Calculated properties

1. B2 RuAl in Pm-3m, vacancy of Ru: GGA-PBEsol (remark: not checked against measurements) ΔEf at a hydrostatic volume change ΔV/V0 = -1.5% -45 meV, ΔEf at a hydrostatic volume change ΔV/V0 = +1.5% 33 meV, ΔEf at -2% biaxial strain in the (001) plane -96 meV, ΔEf at +2% biaxial strain in the (001) plane 20 meV, change in defect formation energy at -1% strain under uniaxial stress along [100] -13 meV, change in defect formation energy at +1% strain under uniaxial stress along [100] 6 meV
2. perovskite phase of SrSnO₃, monodomain Pnma crystal, T = 0 K, strain clamped at the stress-free state, pseudocubic axes with a ≤ b ≤ c: GGA-PBEsol static dielectric constant along a 18.0, b-axis static dielectric constant 16.7, c-axis static dielectric constant 16.7
3. bare NiSi (010) substrate (Pnma axes, b < a, c), Al atom (in CH3AlCl; bonded to C and Cl, and to Ni and Si of the surface) of reacted AlMe2Cl (split into CH3AlCl (on Ni and Si) and CH3 (on Si)), θ = 0.89 nm⁻²: PBEsol ΔSCF on r2SCAN+rVV10 geometries (remark: its lab check passed, but had no case like this; the thin slab distorts; the surface is metastable, as it has a lower form; its calibration, in a metal, may not carry over; other products may be lower) Al 2p3/2 core-level binding energy (CLBE, Fermi-level reference, aligned to one measured peak) 72.86 eV
4. pristine Ru(0001), reaction HfCp(NMe2)3 → Hf(C5H5)(NMe2)2* + NMe2* (HfCp(NMe2)3 = (cyclopentadienyl)tris(dimethylamido)hafnium) at a full inhibitor layer of (dimethylamino)trimethylsilane (bound by SiMe3(NMe2) → SiC5H14N* + ½ H2; 1.9 per nm²), A = 1.57 nm² per cell: r2SCAN+rVV10 (remark: not checked against measurements; the inhibitors move aside, over an unknown barrier) energy of the adsorbed products relative to the separated reactants 0.79 eV
5. reaction (EtCp)* → cyclo[C(CHCH3)CHCHCHCH]* + H* on Al/Ir-terminated IrAl(110): r2SCAN+rVV10//rev-vdW-DF2 (remark: not checked against measurements) ΔE of reaction with adsorbates at infinite separation -0.58 eV
6. the gas-phase protolysis WOF4 + CH3OH → WO(CH3O)F3 + HF: ωB97X-D3(BJ) length of the reacting W–F bond in the first reactant 1.85 Å, Mayer bond order in reactant 1 of the W–F bond involved in the reaction 1.02, q_Hirshfeld(W) in the first reactant 1.01 e, H–O interatomic distance for the bond undergoing reaction in the second reactant 0.96 Å, Mayer bond order (MBO) of the reactive H–O bond in the second reactant 0.98
7. ZrO2 glass, reaction Zr-O + NH3 → Zr-NH2 + H-O of one molecule with one Zr-O bond, a single typical 2.04 Å bond between the attacked Zr (bound to 6 O) and the leaving O (bound to 3 Zr, angles to the bond 106° and 142°): PBE0-D3(BJ) on r2SCAN+rVV10 geometries (remark: the same calculation in r2SCAN+rVV10 missed its lab check on reaction energies; a learned potential made the glass; other bonds change too; the search is unsure in glasses with a metal; the molecule splits at another bond first; the attacked bond doesn't fully break) net reaction energy E_rxn (reference: molecule in vacuum and empty glass matrix, negative values favorable) 1.69 eV
8. OH-terminated amorphous SiO₂ (4.1 OH nm⁻²), bis(cyclopentadienyl)ruthenium adsorbed on a full inhibitor layer of trimethoxy(propyl)silane (bound by Si(nPr)(OMe)3 + H* → SiC5H13O2* + CH4O; 2.8 per nm²), A = 1.45 nm² per cell: ωB97M-V//r2SCAN+rVV10 (remark: not checked against measurements; one patch of a glass that a learned potential made; the slab has a lower form) E_ads of the molecule (negative = bound) -0.57 eV
9. amorphous In-Ga-Zn oxide (In:Ga:Zn = 4:1:1), O atom (bonded to 3 In and 1 Ga at 1.89 to 2.40 Å), defect-free, quenched sample 4: r²SCAN (remark: such values missed their lab check; a learned potential made the glass) ¹⁷O quadrupolar coupling constant C_Q -1.73 MHz, ηQ 0.45
10. CO2 adsorbed on Si-terminated tetragonal MoSi2(112) precovered with 7.3 O per nm², 1.24 nm² cell: rev-vdW-DF2 (remark: the surface itself rearranges; the layer rearranges into a lower form than its reference; the layer has a lower arrangement that the search missed; may include a further rebuilding of the surface) sum of net atomic Bader charges over the adsorbate -1.76 e, ΔΦ_ads 0.24 eV, top harmonic vibrational frequency of the adsorbed species 1306 cm^-1
11. zincblende Ge₀.₅Si₀.₅ in F4̄3m, Hf_Si defect, ordered model, charge q = 0: r2SCAN + T-matrix and Boltzmann transport (remark: this method missed its lab check; the real, disordered material conducts heat much less well) kL (300 K, defect conc. 1e17 cm⁻³) 123 W/mK, κL at 300 K with 1 × 10¹⁸ defects/cm³ 107 W/mK, lattice thermal conductivity at 300 K for a defect concentration of 1 × 10¹⁹ cm⁻³ 70.7 W/mK, lattice thermal conductivity at 300 K for a defect concentration of 1 × 10²⁰ cm⁻³ 30.6 W/mK
12. Si-H cleavage by H2O(l) in SiH(SiH₃)₂-H (cluster model for Si), associative pathway in pure water, 3 extra explicit H2O: ωB97M-V/C-PCM//B3LYP-D4 (remark: this method missed its lab check) ΔG of the reactant complex vs. separated reactants (25 °C) 28.5 kJ mol⁻¹, ΔG(INT) vs. separated reactants (adduct, 25 °C) 130.5 kJ mol⁻¹, Gibbs free energy of TS2 (Si–H cleavage and 2 H transfers) relative to the separated reactants at 25 °C 137.3 kJ mol⁻¹, G_rel of the product complex (25 °C, reference: infinitely separated reactants) -22.7 kJ mol⁻¹
13. Rh₇B₃ in P6₃mc, DFT-r2SCAN optimised crystal structure: LAK mean Fermi velocity vF 1.82 ×10⁵ m/s
14. β-Si₃N₄(0001) termination carrying 6.0 NH₂ + 6.0 NH per nm², C atom (in C4H12NSi; bonded to 3 H and C; one of 2 alike) of the adsorbed product of the step N-H* + SiH2(NEt2)2 → N-SiH2(NEt2)* + HNEt2, θ = 0.67 nm⁻²: HSE06 ΔSCF on r2SCAN+rVV10 geometries (remark: not checked against measurements; the product may have lower forms) core-level C 1s binding-energy shift (relative to C bonded to 3 H and C in gaseous SiH2(NEt2)2) -0.88 eV
15. cleavage of oxygen from surface-bound CH₃O, with CH₃ and O both staying adsorbed, on θ-CuAl₂(001) terminated by aluminum: RPBE//rev-vdW-DF2 Ea from the adsorbed reactant 1.04 eV
16. SiClN(C(CH₃)(NCH₃))(CH₃)* → SiN(C(CH₃)(NCH₃))(CH₃)* + Cl* on the Ni-terminated δ-Ni₂Si(100) surface (b < a < c): harmonic transition-state theory on r2SCAN+rVV10//rev-vdW-DF2 (remark: the same calculation in rev-vdW-DF2 missed its lab check on barriers; the surface itself rearranges) log10 k_fwd (s⁻¹) at 200 °C 9.0, log10 k_fwd (s⁻¹) at 300 °C 9.6, log10 k_fwd (s⁻¹) at 400 °C 10.0, log10 of the backward rate constant in site⁻¹ s⁻¹ at 300 °C and unit coverages 9.9